DFT results

When the (001) surface of IrInO4 (P2/c) (5.3 Å film) is calculated with r2SCAN, the specific surface energy is 1.32 J/m^2.
When Ta3Zn2N (001) (P4_132) (6.9 Å thick) is calculated with SevenNet-0 (machine-learned potential), the specific surface energy is 2.19 J/m^2.